Relaxed structures from a DFT study of La on Zr's site next to W on Hf's site in HfZrO4 (Pc)

They can include metastable forms and reference structures, such as a clean host or a free molecule. Learned potentials proposed many of the starting structures, and made any amorphous part.

A periodic cell (Hf23LaO96WZr23, charge +1), relaxed in HSE06:
144
Lattice="-5.2703 -10.0914 5.0721 -5.2277 5.0457 -10.1443 5.2845 -5.0457 -10.1443" pbc="T T T"
Zr -0.125 -1.198 -17.748
O -1.347 -5.022 -16.5
O -1.381 0.157 -16.471
O -0.704 -2.239 -15.973
O -3.278 -2.896 -15.91
Hf -2.489 -6.201 -15.17
Hf 0.22 -3.88 -15.195
Hf -2.421 -1.194 -15.192
O -1.274 -4.773 -14.014
O -3.834 -5.261 -13.926
O -3.794 -0.187 -13.94
O -1.17 0.18 -13.946
O -2.004 -7.309 -13.494
O -4.592 -7.933 -13.404
O -4.507 -2.885 -13.399
O 0.723 -2.858 -13.413
O -1.905 -2.145 -13.364
Zr -2.736 -3.87 -12.657
Zr -0.119 -1.181 -12.662
Zr -2.756 1.171 -12.68
Zr -2.816 -8.886 -12.643
La -0.023 -6.311 -12.612
Zr -5.402 -6.237 -12.648
Zr 2.539 -3.81 -12.649
O -1.373 -9.899 -11.468
O -4.036 -10.288 -11.401
O -4.026 -5.225 -11.375
O 3.93 -4.843 -11.412
O -4.007 -0.17 -11.401
O -1.387 0.201 -11.402
O 1.382 -5.084 -11.291
O -1.425 -4.807 -11.306
O -3.366 -7.887 -10.877
O -5.979 -7.247 -10.854
O -3.34 -2.832 -10.853
O 1.908 -2.752 -10.891
O -3.327 2.199 -10.874
O -5.942 -2.185 -10.846
O -0.693 -2.155 -10.835
O -0.783 -7.284 -10.587
Hf -2.426 -11.253 -10.171
Hf -2.43 -1.165 -10.151
Hf -5.058 1.195 -10.157
Hf -5.076 -8.931 -10.14
Hf 0.222 -8.935 -10.104
Hf -2.454 -6.21 -10.079
Hf 2.83 -6.194 -10.15
Hf -5.053 -3.867 -10.125
Hf 0.202 -3.832 -10.103
O -3.807 -10.274 -8.888
O -1.186 -9.904 -8.89
O -6.443 -4.871 -8.875
O 4.08 -4.882 -8.885
O -3.818 -0.17 -8.879
O -6.424 0.191 -8.891
O -1.196 0.197 -8.875
O -3.82 -5.22 -8.814
O 1.445 -5.237 -8.829
O -1.184 -4.839 -8.828
O -1.89 -12.253 -8.373
O -4.547 -7.917 -8.354
O 3.345 -7.251 -8.365
O -4.526 2.187 -8.358
O 0.745 -7.943 -8.305
O -7.18 -7.213 -8.326
O -4.515 -2.864 -8.321
O 0.715 -2.863 -8.311
O -7.128 -2.18 -8.326
O -1.922 -2.158 -8.324
O -1.96 -7.173 -8.208
Zr -5.356 -1.148 -7.677
Zr -0.141 -11.27 -7.602
Zr -2.777 -8.913 -7.603
Zr 2.514 -8.919 -7.569
Zr -5.429 -6.257 -7.63
Zr -0.135 -6.239 -7.604
Zr -8.03 -3.852 -7.619
Zr 2.486 -3.867 -7.581
Zr -2.735 -3.846 -7.605
Zr -0.142 -1.166 -7.61
Zr -2.762 1.211 -7.608
O 1.223 -10.279 -6.318
O -4.032 -10.233 -6.338
O -1.394 -9.895 -6.333
O -9.248 -5.242 -6.342
O -4.129 -5.152 -6.285
O 1.219 -5.245 -6.308
O -1.423 -4.882 -6.307
O -6.609 -4.824 -6.323
O -4.02 -0.237 -6.333
O -1.39 0.202 -6.335
O -0.711 -12.283 -5.811
O -3.356 -7.88 -5.793
O -5.971 -7.234 -5.82
O -0.659 -7.245 -5.764
O 1.908 -2.866 -5.779
O -8.588 -2.844 -5.833
O -0.738 -2.211 -5.819
O -3.342 2.203 -5.831
O -3.366 -2.942 -5.728
O -5.864 -2.429 -5.722
Hf 0.195 -13.963 -5.078
Hf -2.439 -11.243 -5.059
Hf -5.083 -8.914 -5.073
Hf 0.187 -8.932 -5.053
Hf -2.381 -6.285 -5.054
Hf -7.693 -6.226 -5.09
W -5.038 -3.925 -5.119
Hf 0.182 -3.879 -5.068
Hf -2.414 -1.155 -5.072
O -3.784 -5.331 -3.851
O -6.292 -4.876 -3.942
O -3.706 -0.058 -3.86
O -3.837 -10.274 -3.809
O -1.201 -9.907 -3.788
O -9.037 -5.207 -3.814
O -1.168 -4.887 -3.784
O -1.15 0.151 -3.816
O -4.534 -3.142 -3.51
O -1.947 -12.264 -3.256
O -7.167 -7.184 -3.274
O -1.896 -7.244 -3.251
O 0.693 -2.873 -3.269
O -1.97 -2.187 -3.275
O -4.554 -7.943 -3.248
Zr -2.729 -3.935 -2.564
Zr -2.781 -8.927 -2.527
Zr -0.12 -6.254 -2.514
Zr -5.368 -6.248 -2.536
Zr -0.144 -1.183 -2.533
O -4.043 -10.284 -1.259
O -4.005 -5.231 -1.276
O -1.406 -4.867 -1.252
O -1.421 -9.908 -1.248
O -3.453 -2.765 -0.879
O -3.342 -7.905 -0.723
O -5.968 -7.222 -0.733
O -0.752 -2.197 -0.744
Hf -2.472 -11.265 0.001
Hf -5.081 -8.91 -0.002
Hf -2.449 -6.234 0.008
O -3.831 -10.263 1.264
O -3.814 -5.229 1.277
O -4.553 -7.901 1.792

A periodic cell (Hf23LaO96WZr23, net moment 1 μB), relaxed in HSE06:
144
Lattice="-5.2703 -10.0914 5.0721 -5.2277 5.0457 -10.1443 5.2845 -5.0457 -10.1443" pbc="T T T"
Zr -0.124 -1.189 -17.75
O -1.345 -4.954 -16.498
O -1.375 0.169 -16.473
O -0.695 -2.211 -15.957
Hf -2.437 -6.231 -15.2
Hf 0.218 -3.866 -15.2
Hf -2.417 -1.185 -15.192
O -1.265 -4.768 -14.013
O -3.826 -5.267 -13.943
O -3.798 -0.181 -13.939
O -1.169 0.187 -13.946
O -2.011 -7.293 -13.479
O -4.589 -7.95 -13.4
O -4.509 -2.885 -13.405
O 0.724 -2.854 -13.402
O -1.907 -2.143 -13.366
Zr -2.79 -8.918 -12.68
Zr -5.389 -6.241 -12.664
Zr -2.736 -3.883 -12.674
Zr -0.125 -1.176 -12.662
Zr -2.758 1.18 -12.671
La -0.021 -6.31 -12.622
Zr 2.537 -3.81 -12.649
O -4.024 -10.286 -11.407
O -1.369 -9.894 -11.434
O -4.021 -5.229 -11.393
O 3.926 -4.847 -11.411
O -4.014 -0.175 -11.4
O -1.392 0.2 -11.399
O 1.381 -5.086 -11.291
O -1.424 -4.807 -11.312
O -3.348 -7.894 -10.877
O -5.968 -7.242 -10.854
O -3.338 -2.836 -10.864
O 1.912 -2.757 -10.88
O -5.948 -2.192 -10.867
O -3.326 2.195 -10.863
O -0.691 -2.156 -10.835
O -0.765 -7.274 -10.581
Hf -2.423 -11.252 -10.163
Hf -5.06 -8.923 -10.145
Hf 0.219 -8.94 -10.104
Hf -2.451 -6.218 -10.09
Hf 2.828 -6.199 -10.149
Hf -5.052 -3.871 -10.142
Hf 0.197 -3.834 -10.104
Hf -2.437 -1.171 -10.145
Hf -5.057 1.185 -10.143
O -3.807 -10.271 -8.884
O -1.184 -9.901 -8.874
O -6.436 -4.87 -8.877
O 4.063 -4.877 -8.884
O -3.813 -0.175 -8.875
O -6.423 0.173 -8.883
O -1.193 0.192 -8.874
O -3.821 -5.222 -8.842
O 1.441 -5.239 -8.83
O -1.183 -4.843 -8.831
O -1.893 -12.25 -8.362
O 3.345 -7.247 -8.362
O -4.521 -2.866 -8.351
O -4.545 -7.914 -8.348
O 0.74 -7.942 -8.301
O -7.18 -7.212 -8.32
O 0.716 -2.864 -8.309
O -7.145 -2.183 -8.335
O -1.917 -2.16 -8.325
O -4.539 2.179 -8.343
O -1.964 -7.17 -8.204
Zr -0.136 -11.272 -7.597
Zr -2.778 -8.911 -7.597
Zr 2.514 -8.921 -7.577
Zr -5.413 -6.24 -7.618
Zr -0.136 -6.239 -7.603
Zr -8.019 -3.857 -7.605
Zr -2.75 -3.853 -7.608
Zr 2.487 -3.867 -7.585
Zr -5.365 -1.184 -7.62
Zr -0.143 -1.166 -7.607
Zr -2.771 1.201 -7.605
O 1.237 -10.283 -6.328
O -4.033 -10.236 -6.334
O -1.39 -9.896 -6.329
O -9.251 -5.246 -6.342
O -4.082 -5.165 -6.321
O 1.226 -5.242 -6.309
O -1.408 -4.866 -6.31
O -6.604 -4.832 -6.322
O -4.015 -0.193 -6.337
O -1.388 0.203 -6.334
O -0.717 -12.282 -5.807
O -3.35 -7.893 -5.782
O 1.948 -7.93 -5.771
O -5.965 -7.233 -5.807
O -0.666 -7.24 -5.762
O -8.614 -2.855 -5.824
O -3.384 -2.874 -5.795
O 1.913 -2.865 -5.776
O -5.918 -2.319 -5.776
O -0.727 -2.2 -5.807
O -3.339 2.215 -5.823
Hf 0.187 -13.967 -5.079
Hf -2.439 -11.24 -5.058
Hf -5.085 -8.912 -5.062
Hf 0.197 -8.935 -5.059
Hf -2.402 -6.266 -5.072
Hf -7.682 -6.211 -5.082
W -5.022 -3.908 -5.107
Hf 0.183 -3.876 -5.071
Hf -2.422 -1.154 -5.082
O -6.401 -4.86 -3.869
O -3.705 -0.052 -3.861
O -3.834 -10.275 -3.804
O -1.197 -9.905 -3.791
O -3.819 -5.36 -3.848
O -9.078 -5.235 -3.818
O -1.185 -4.881 -3.791
O -1.148 0.155 -3.81
O -4.541 -3.165 -3.478
O -1.943 -12.263 -3.256
O -7.177 -7.2 -3.271
O -1.906 -7.236 -3.257
O 0.687 -2.872 -3.266
O -1.985 -2.189 -3.277
O -4.565 -7.949 -3.234
Zr -5.395 -6.229 -2.551
Zr -2.741 -3.945 -2.564
Zr -2.783 -8.917 -2.526
Zr -0.128 -6.254 -2.522
Zr -0.147 -1.184 -2.531
O -4.04 -10.285 -1.256
O -1.417 -9.911 -1.254
O -4.007 -5.235 -1.277
O -1.405 -4.866 -1.252
O -3.446 -2.774 -0.869
O -3.337 -7.911 -0.715
O -5.967 -7.22 -0.723
O -0.75 -2.198 -0.738
Hf -2.464 -11.263 0.004
Hf -5.078 -8.907 0.001
Hf -2.444 -6.234 0.009
O -3.824 -10.263 1.268
O -3.817 -5.229 1.271
O -4.556 -7.904 1.799

A periodic cell (Hf23LaO96WZr23, charge -1, net moment 2 μB), relaxed in HSE06:
144
Lattice="-5.2703 -10.0914 5.0721 -5.2277 5.0457 -10.1443 5.2845 -5.0457 -10.1443" pbc="T T T"
Zr -0.122 -1.188 -17.747
O -1.347 -4.912 -16.492
O -1.37 0.176 -16.47
O -0.689 -2.197 -15.944
Hf -2.408 -6.243 -15.209
Hf 0.217 -3.863 -15.197
Hf -2.415 -1.181 -15.191
O -1.266 -4.76 -14.006
O -3.832 -5.263 -13.947
O -3.802 -0.18 -13.939
O -1.169 0.189 -13.944
O -2.025 -7.285 -13.46
O -4.591 -7.956 -13.395
O -4.515 -2.879 -13.407
O 0.725 -2.851 -13.394
O -1.91 -2.14 -13.367
Zr -2.789 -8.925 -12.686
Zr -5.386 -6.236 -12.675
Zr -2.74 -3.885 -12.681
Zr -0.129 -1.176 -12.661
Zr -2.756 1.185 -12.668
La -0.023 -6.318 -12.627
Zr 2.541 -3.813 -12.648
O -4.023 -10.281 -11.403
O -1.37 -9.893 -11.423
O -4.019 -5.229 -11.404
O 3.926 -4.846 -11.405
O -4.016 -0.178 -11.4
O -1.392 0.197 -11.394
O 1.38 -5.086 -11.29
O -1.431 -4.799 -11.308
O -3.343 -7.896 -10.866
O -5.961 -7.236 -10.856
O -3.338 -2.834 -10.875
O 1.916 -2.761 -10.871
O -5.955 -2.195 -10.881
O -3.326 2.192 -10.862
O -0.688 -2.156 -10.838
O -0.762 -7.272 -10.572
Hf -2.424 -11.25 -10.155
Hf -5.051 -3.869 -10.156
Hf -5.057 -8.914 -10.139
Hf 0.22 -8.939 -10.101
Hf -2.449 -6.214 -10.091
Hf 2.833 -6.198 -10.146
Hf 0.194 -3.836 -10.103
Hf -2.44 -1.174 -10.139
Hf -5.06 1.173 -10.133
O -3.807 -10.268 -8.88
O -1.182 -9.899 -8.869
O -3.832 -5.217 -8.864
O -6.436 -4.866 -8.892
O 4.059 -4.872 -8.879
O -3.803 -0.172 -8.87
O -6.42 0.161 -8.871
O -1.19 0.19 -8.868
O 1.442 -5.24 -8.828
O -1.18 -4.852 -8.834
O -1.898 -12.242 -8.352
O 3.344 -7.242 -8.353
O -4.523 -2.857 -8.382
O -4.545 -7.914 -8.334
O 0.736 -7.943 -8.295
O -7.172 -7.216 -8.328
O 0.72 -2.867 -8.306
O -7.154 -2.186 -8.335
O -1.901 -2.17 -8.339
O -4.544 2.178 -8.334
O -1.969 -7.166 -8.196
Zr -0.132 -11.272 -7.595
Zr -2.779 -8.907 -7.588
Zr 2.516 -8.923 -7.578
Zr -5.404 -6.22 -7.612
Zr -0.135 -6.234 -7.6
Zr -8.014 -3.863 -7.603
Zr -2.769 -3.856 -7.602
Zr 2.49 -3.866 -7.587
Zr -5.375 -1.216 -7.571
Zr -0.146 -1.17 -7.602
Zr -2.774 1.194 -7.599
O -6.626 -4.866 -6.357
O 1.242 -10.281 -6.333
O -4.034 -10.244 -6.332
O -1.386 -9.898 -6.33
O -3.998 -5.252 -6.337
O -9.254 -5.244 -6.335
O 1.237 -5.241 -6.309
O -1.379 -4.853 -6.314
O -4.022 -0.176 -6.331
O -1.397 0.193 -6.327
O -3.35 -2.849 -5.861
O -0.716 -12.279 -5.802
O -3.33 -7.927 -5.752
O 1.945 -7.922 -5.769
O -5.96 -7.237 -5.798
O -0.672 -7.235 -5.761
O -8.621 -2.859 -5.82
O 1.921 -2.865 -5.779
O -5.951 -2.255 -5.757
O -0.704 -2.187 -5.795
O -3.34 2.223 -5.816
Hf 0.187 -13.967 -5.078
Hf -2.442 -11.237 -5.058
Hf -5.084 -8.913 -5.056
Hf 0.2 -8.932 -5.061
Hf -2.415 -6.25 -5.089
Hf -7.683 -6.21 -5.083
W -5.008 -3.958 -5.092
Hf 0.187 -3.875 -5.071
Hf -2.432 -1.178 -5.074
O -3.698 -0.046 -3.858
O -3.834 -10.277 -3.799
O -1.2 -9.898 -3.796
O -3.846 -5.357 -3.841
O -9.092 -5.244 -3.816
O -6.443 -4.856 -3.849
O -1.2 -4.872 -3.798
O -1.143 0.172 -3.8
O -4.418 -3.059 -3.493
O -1.942 -12.259 -3.256
O -7.181 -7.209 -3.269
O -1.919 -7.223 -3.252
O 0.702 -2.873 -3.264
O -1.925 -2.176 -3.266
O -4.574 -7.95 -3.223
Zr -5.409 -6.222 -2.552
Zr -2.762 -3.921 -2.574
Zr -2.786 -8.906 -2.527
Zr -0.141 -6.244 -2.526
Zr -0.143 -1.185 -2.533
O -4.039 -10.281 -1.253
O -1.416 -9.912 -1.264
O -4.01 -5.232 -1.276
O -1.401 -4.861 -1.247
O -3.437 -2.775 -0.849
O -3.337 -7.909 -0.71
O -5.971 -7.22 -0.718
O -0.741 -2.194 -0.72
Hf -2.459 -11.262 0.002
Hf -5.081 -8.908 0.003
Hf -2.439 -6.228 0.007
O -3.821 -10.265 1.269
O -3.817 -5.228 1.269
O -4.562 -7.904 1.802

A periodic cell (Hf23LaO96WZr23, charge +1), relaxed in DD-r2SCAN (20.5% exact exchange):
144
Lattice="-5.2573 -10.0683 5.0593 -5.2122 5.0342 -10.1186 5.2723 -5.0342 -10.1186" pbc="T T T"
Zr -0.117 -1.191 -17.704
O -1.327 -5.001 -16.453
O -1.362 0.163 -16.429
O -3.261 -2.892 -15.855
O -0.693 -2.228 -15.92
Hf 0.224 -3.872 -15.158
Hf -2.408 -1.187 -15.154
Hf -2.472 -6.187 -15.133
O -1.27 -4.755 -13.979
O -3.824 -5.256 -13.895
O -3.787 -0.193 -13.908
O -1.169 0.188 -13.914
O -4.581 -7.928 -13.357
O -2.003 -7.279 -13.447
O -4.5 -2.889 -13.353
O 0.718 -2.861 -13.367
O -1.903 -2.129 -13.319
Zr -2.797 -8.874 -12.617
La -0.013 -6.299 -12.58
Zr -5.379 -6.222 -12.617
Zr -2.723 -3.862 -12.624
Zr 2.54 -3.802 -12.618
Zr -0.112 -1.176 -12.63
Zr -2.744 1.167 -12.649
O -4.009 -10.268 -11.373
O -1.353 -9.867 -11.432
O 3.932 -4.829 -11.382
O -3.984 -0.174 -11.373
O -1.371 0.207 -11.373
O -4.003 -5.216 -11.345
O 1.392 -5.072 -11.263
O -1.41 -4.791 -11.276
O -3.343 -7.874 -10.837
O -5.953 -7.224 -10.811
O -3.324 -2.829 -10.809
O 1.911 -2.749 -10.848
O -5.919 -2.175 -10.805
O -0.683 -2.145 -10.793
O -3.31 2.189 -10.832
O -0.765 -7.255 -10.535
Hf -2.415 -11.225 -10.143
Hf -5.055 -8.912 -10.117
Hf 0.225 -8.917 -10.077
Hf -2.444 -6.193 -10.054
Hf 2.828 -6.178 -10.123
Hf -5.037 -3.86 -10.099
Hf 0.205 -3.825 -10.078
Hf -2.42 -1.159 -10.125
Hf -5.041 1.189 -10.131
O -3.801 -10.258 -8.867
O -1.187 -9.872 -8.867
O -6.429 -4.853 -8.851
O 4.064 -4.861 -8.865
O -3.811 -0.176 -8.861
O -6.412 0.198 -8.869
O -1.196 0.205 -8.855
O -3.813 -5.214 -8.796
O 1.437 -5.231 -8.812
O -1.184 -4.819 -8.807
O -1.888 -12.212 -8.341
O -4.539 -7.909 -8.323
O 0.74 -7.937 -8.268
O -7.166 -7.184 -8.29
O 3.333 -7.222 -8.333
O -4.509 -2.869 -8.287
O 0.71 -2.867 -8.279
O -7.115 -2.163 -8.292
O -1.923 -2.14 -8.289
O -4.519 2.171 -8.326
O -1.963 -7.144 -8.173
Zr -5.338 -1.147 -7.655
Zr -0.135 -11.24 -7.582
Zr -2.764 -8.893 -7.584
Zr -5.406 -6.242 -7.609
Zr -0.13 -6.225 -7.587
Zr 2.485 -3.859 -7.563
Zr -8.005 -3.844 -7.599
Zr -2.723 -3.838 -7.585
Zr -0.137 -1.162 -7.591
Zr -2.751 1.206 -7.588
Zr 2.513 -8.899 -7.548
O 1.234 -10.259 -6.301
O -4.009 -10.213 -6.32
O -1.378 -9.868 -6.315
O -9.21 -5.234 -6.326
O 1.229 -5.236 -6.294
O -4.104 -5.142 -6.269
O -1.408 -4.866 -6.291
O -6.574 -4.803 -6.3
O -3.996 -0.239 -6.319
O -1.374 0.206 -6.317
O -0.702 -12.25 -5.782
O -3.341 -7.866 -5.766
O -5.947 -7.21 -5.789
O -8.558 -2.843 -5.804
O -0.73 -2.203 -5.791
O -3.326 2.196 -5.804
O -0.651 -7.223 -5.736
O -3.357 -2.937 -5.697
O 1.911 -2.864 -5.75
O -5.846 -2.412 -5.69
Hf 0.197 -13.931 -5.064
Hf -5.067 -8.895 -5.058
Hf -7.671 -6.21 -5.076
W -5.025 -3.918 -5.106
Hf 0.185 -3.873 -5.057
Hf -2.404 -1.148 -5.06
Hf -2.429 -11.213 -5.045
Hf 0.191 -8.913 -5.04
Hf -2.374 -6.266 -5.045
O -6.294 -4.852 -3.926
O -3.696 -0.059 -3.855
O -3.83 -10.255 -3.801
O -1.201 -9.875 -3.78
O -3.785 -5.327 -3.849
O -9.022 -5.206 -3.808
O -1.172 -4.868 -3.78
O -1.151 0.159 -3.807
O -4.532 -3.151 -3.487
O -7.155 -7.155 -3.254
O 0.685 -2.877 -3.25
O -1.974 -2.169 -3.255
O -1.945 -12.223 -3.236
O -4.548 -7.935 -3.227
O -1.899 -7.214 -3.233
Zr -2.72 -3.926 -2.558
Zr -2.769 -8.906 -2.519
Zr -5.352 -6.231 -2.529
Zr -0.117 -6.238 -2.509
Zr -0.14 -1.179 -2.526
O -4.021 -10.264 -1.255
O -3.983 -5.223 -1.272
O -1.405 -9.881 -1.242
O -1.392 -4.851 -1.249
O -3.439 -2.762 -0.865
O -3.327 -7.891 -0.706
O -5.946 -7.199 -0.717
O -0.743 -2.187 -0.729
Hf -2.463 -11.237 0.002
Hf -5.065 -8.892 -0.001
Hf -2.44 -6.216 0.008
O -3.826 -10.247 1.258
O -3.81 -5.224 1.271
O -4.546 -7.893 1.8

A periodic cell (Hf23LaO96WZr23, net moment 1 μB), relaxed in DD-r2SCAN (20.5% exact exchange):
144
Lattice="-5.2573 -10.0683 5.0593 -5.2122 5.0342 -10.1186 5.2723 -5.0342 -10.1186" pbc="T T T"
Zr -0.117 -1.185 -17.706
O -1.327 -4.937 -16.455
O -1.357 0.173 -16.432
O -3.263 -2.881 -15.861
O -0.685 -2.201 -15.905
Hf -2.424 -6.215 -15.163
Hf 0.222 -3.86 -15.163
Hf -2.407 -1.18 -15.155
O -1.263 -4.752 -13.98
O -3.818 -5.262 -13.911
O -3.792 -0.189 -13.909
O -1.169 0.194 -13.915
O -4.58 -7.945 -13.355
O -2.011 -7.266 -13.434
O -4.501 -2.89 -13.36
O 0.718 -2.858 -13.358
O -1.906 -2.128 -13.323
Zr -2.776 -8.901 -12.651
La -0.011 -6.299 -12.592
Zr -5.368 -6.225 -12.633
Zr -2.724 -3.874 -12.642
Zr 2.537 -3.802 -12.619
Zr -0.119 -1.172 -12.631
Zr -2.746 1.176 -12.641
O -4 -10.265 -11.379
O -1.351 -9.864 -11.403
O -3.998 -5.22 -11.364
O 3.927 -4.833 -11.382
O -3.991 -0.179 -11.373
O -1.375 0.204 -11.371
O 1.389 -5.076 -11.265
O -1.409 -4.792 -11.284
O -3.329 -7.881 -10.836
O -5.944 -7.22 -10.813
O -3.323 -2.834 -10.822
O 1.914 -2.755 -10.839
O -5.925 -2.183 -10.827
O -0.682 -2.146 -10.794
O -3.31 2.184 -10.824
O -0.751 -7.247 -10.532
Hf -2.414 -11.223 -10.137
Hf -5.043 -8.904 -10.121
Hf 0.221 -8.922 -10.079
Hf -2.441 -6.2 -10.065
Hf 2.825 -6.183 -10.124
Hf -5.036 -3.864 -10.116
Hf 0.2 -3.828 -10.081
Hf -2.427 -1.165 -10.121
Hf -5.041 1.178 -10.119
O -3.802 -10.256 -8.865
O -1.186 -9.87 -8.855
O -6.424 -4.852 -8.857
O 4.047 -4.858 -8.865
O -3.808 -0.182 -8.858
O -6.411 0.18 -8.864
O -1.195 0.198 -8.855
O -3.816 -5.217 -8.824
O 1.432 -5.234 -8.814
O -1.184 -4.824 -8.813
O -1.892 -12.209 -8.331
O -4.539 -7.908 -8.316
O 0.733 -7.937 -8.266
O -7.166 -7.184 -8.288
O 3.332 -7.22 -8.331
O -4.516 -2.872 -8.318
O 0.71 -2.869 -8.278
O -7.132 -2.167 -8.303
O -1.918 -2.143 -8.292
O -4.532 2.163 -8.313
O -1.967 -7.141 -8.17
Zr -0.13 -11.243 -7.579
Zr -2.766 -8.892 -7.58
Zr 2.513 -8.902 -7.557
Zr -5.394 -6.225 -7.6
Zr -0.132 -6.225 -7.587
Zr -7.995 -3.85 -7.588
Zr 2.485 -3.859 -7.568
Zr -2.739 -3.846 -7.59
Zr -5.348 -1.18 -7.602
Zr -0.138 -1.162 -7.589
Zr -2.76 1.196 -7.588
O 1.246 -10.264 -6.312
O -4.011 -10.217 -6.318
O -1.375 -9.869 -6.313
O -9.216 -5.239 -6.327
O -4.059 -5.158 -6.305
O 1.234 -5.234 -6.296
O -1.392 -4.851 -6.295
O -6.575 -4.816 -6.306
O -3.993 -0.197 -6.323
O -1.374 0.207 -6.318
O -0.709 -12.25 -5.78
O -3.335 -7.881 -5.755
O -5.942 -7.211 -5.779
O -8.585 -2.854 -5.797
O -3.371 -2.872 -5.765
O -0.718 -2.191 -5.78
O -3.325 2.207 -5.797
O -0.658 -7.219 -5.735
O 1.915 -2.863 -5.749
O -5.899 -2.307 -5.746
Hf 0.189 -13.936 -5.066
Hf -5.069 -8.894 -5.05
Hf -7.661 -6.196 -5.07
Hf -2.394 -6.249 -5.064
W -5.008 -3.903 -5.093
Hf 0.186 -3.871 -5.06
Hf -2.414 -1.148 -5.071
Hf -2.43 -11.211 -5.046
Hf 0.199 -8.916 -5.047
O -6.394 -4.844 -3.86
O -3.696 -0.054 -3.859
O -3.829 -10.257 -3.799
O -1.198 -9.875 -3.785
O -3.814 -5.358 -3.844
O -9.06 -5.232 -3.813
O -1.187 -4.864 -3.788
O -1.149 0.163 -3.803
O -4.537 -3.175 -3.457
O -7.164 -7.173 -3.252
O -1.988 -2.172 -3.259
O -1.943 -12.223 -3.237
O -4.56 -7.942 -3.214
O -1.907 -7.208 -3.239
O 0.679 -2.878 -3.248
Zr -2.73 -3.938 -2.559
Zr -2.771 -8.897 -2.521
Zr -5.378 -6.215 -2.544
Zr -0.125 -6.239 -2.518
Zr -0.145 -1.181 -2.527
O -4.019 -10.265 -1.253
O -1.403 -9.885 -1.251
O -3.986 -5.228 -1.274
O -1.391 -4.852 -1.25
O -3.434 -2.771 -0.855
O -3.323 -7.897 -0.701
O -5.946 -7.198 -0.708
O -0.743 -2.191 -0.725
Hf -2.456 -11.236 0.003
Hf -5.063 -8.889 0
Hf -2.437 -6.217 0.008
O -3.821 -10.247 1.26
O -3.814 -5.224 1.264
O -4.551 -7.897 1.805
